Calculated properties

| compound | case | theory | remark | transition-state destabilization relative to the clean surface, both energies referenced to the gas (positive = less stable) [eV] |
|---|---|---|---|---|
| dissociation of adsorbed Si3H8 into adsorbed SiH3SiH2 and SiH3 on the Si-terminated (112) surface of tetragonal MoSi2 carrying 1.8 C6H6 per nm² | 1.65 nm² cell | r²SCAN+rVV10//rev-vdW-DF2 | the same calculation in rev-vdW-DF2 missed its lab check on clean surfaces' barriers; only an estimate, as no saddle converged; the clean surface's cell may differ in width | 0.33 |
| the reaction MoCp2Cl2* + H* → MoCpCl2* + CpH* on Mo(110) precovered with 11.4 H per nm² | 1.75 nm² cell | optB88-vdW//rev-vdW-DF2 | the same calculation in rev-vdW-DF2 missed its lab check on clean surfaces' barriers; the clean surface was searched harder than the layer; only an estimate, as no saddle converged; it binds differently on the clean surface; the clean surface's cell may differ in width; the clean surface's value is doubtful | 0.77 |
| the reaction Ir(CH2CHCH2)3* → Ir(CH2CHCH2)2(CH2CCH2)* + H* on Ir(111) precovered with 3.7 NH per nm² | 1.61 nm² cell | RPBE//rev-vdW-DF2 | counts from the reactant's rearranged layer; the top may be too high, as its layer is in a higher form than the reactant's; the search may have missed a lower arrangement of the layer; the barrier may be too low, as DFT didn't follow the whole path; it binds differently on the clean surface | 1.03 |
| reaction Ti(N(CH3)2)2Cl2* → Ti(CH3NCH2)(N(CH3)2)Cl2* + H* on Si-terminated C54-TiSi2(111) precovered with 13.9 H per nm² | 1.36 nm² cell | r²SCAN+rVV10//rev-vdW-DF2 | the same calculation in rev-vdW-DF2 missed its lab check on clean surfaces' barriers; the surface itself rearranges; may include a further rebuilding of the surface; it binds differently on the clean surface | 1.29 |